DFT results

r²SCAN on r²SCAN+rVV10 geometries gives an N atom (in C12H29N3Ta; bonded to 2 C and Ta; N-C 1.47 to 1.48 Å, N-Ta 2.03 Å) of the adsorbed product of the step O-H* + Ta(NtBu)(NEt2)3 → O-Ta(NtBu)(NEt2)2* + HNEt2 on hydroxylated monoclinic ZrO2(-111), with 4.5 bridging OH per nm² (coverage 0.75 per nm²) (remark: the product may have lower forms) an initial-state Bader charge of N (no core hole) of -1.29 e, a final-state Bader charge of N, including the core-hole charge of -1.20 e and an adsorbate Bader electron gain in the core-hole state (overstates charge transfer) of 0.22.
rev-vdW-DF2//r²SCAN+rVV10 predicts that the etch reaction 1/2 Cu2O(s) + CF3COOH(g) → Cu(CF3COO)(g) + 0.5 H2O(g) of Cu2O bulk phase (Pn-3m) (remark: only r2SCAN+rVV10 has a lab check's verdict) has an overall reaction energy per atom removed of 2.20 eV.
rev-vdW-DF2 predicts that an ordered monolayer of the thiol C11H24OS (R-SH → RS* + H*, R = 11-hydroxyundecyl, H* on a surface anion) on wurtzite ZnO, clean (10-10) surface (remark: this kind of calculation missed its lab check) has a coverage Γ of lowest E per molecule (tested at 2.98, 3.98 and 4.47) of 2.98 molecules/nm².
PBE0-D3(BJ)//ωB97X-D3(BJ) predicts that the product complex of the gas-phase protolysis Rh(MeCp)(chd) + HBr → Rh(chd)Br + MeCpH (singlet; MeCpH: 1-methylcyclopentadiene, chd: 1,3-cyclohexadiene) (remark: not checked against measurements) has a relative enthalpy ΔH at 298 K (isolated reactants taken as zero) of -39.0 kJ mol⁻¹.
rev-vdW-DF2 with HSE06 band edges gives the Pd_Hf defect in ordered Hf0.5Zr0.5O2 (P-1) (chemically ordered alloy, elemental reservoirs (Δμi = 0 for all species)) (remark: not checked against measurements) a formation energy with the Fermi level at midgap of 10.24 eV and a thermodynamically stable charge state at EF = E_VBM + Eg/2 of -2 e.
r²SCAN-D4/SMD//B3LYP-D4 with no outer waters gives the aqueous conversion of [Au(C3H3O4)(H2O)3]²⁺ (square planar, singlet, ligand bound by 1 carboxyl O, protonated at carboxyl O) to [Au(C3H4O4)(OH)(H2O)2]²⁺ (square planar, singlet, ligand bound by 1 carboxyl O, protonated at carboxyl O ×2) (balanced by liquid water; ligand, in any protonation state: malonate) (remark: not checked against measurements) a ΔG° at 25 °C of 11.5 kJ mol⁻¹.
PBE0-D3(BJ)/SMD//B3LYP-D4 with no outer waters gives the aqueous conversion of [Ca(H2SiO4)(H2O)6] (capped octahedral, singlet, ligand bound by 1 O, protonated at O ×2) to [Ca(H3SiO4)(OH)(H2O)5] (pentagonal bipyramidal, singlet, ligand bound by 1 O, protonated at O ×3) (balanced by liquid water; ligand, in any protonation state: silicate) (remark: not checked against measurements) a ΔG° at 25 °C of 0.8 kJ mol⁻¹.
r2SCAN meta-GGA predicts that calcia (Fm-3m) (under (110)[1-10] shear, all other stress components relaxed) has a lowest phonon frequency at 7% shear strain (small-supercell wavevectors, translational modes excluded, negative if imaginary) of 4.68 THz and a lowest phonon frequency at 10.5% shear strain (small-supercell wavevectors, translational modes excluded, negative if imaginary) of 2.66 THz.